Computed values

formula, symmetry, method, result
Zn₂PtLa₅, Pbam, DFT-r2SCAN, states at the Fermi level per eV per atom of its element (La 5d) 1.05; states at the Fermi level per eV per atom of its element (La 4f) 0.12; states at the Fermi level per eV per atom of its element (Pt 5d) 0.20; states at the Fermi level per eV per atom of its element (Zn 3d) 0.011
Fe12As5, R32, DFT-r2SCAN, permittivity at 633 nm (ε1) -2.2; permittivity at 633 nm (ε2) 20
vanadium digermanide, P6₂22, DFT-r2SCAN, states at the Fermi level per eV per atom of its element (V 3d) 0.98; states at the Fermi level per eV per atom of its element (Ge 4s) 0.010; states at the Fermi level per eV per atom of its element (Ge 4p) 0.058
Ni₃Sc₂Si₅, Ibam, DFT-r2SCAN, elastic constant (C44) 94.4 GPa; elastic constant (C55) 63.5 GPa; elastic constant (C66) 87.5 GPa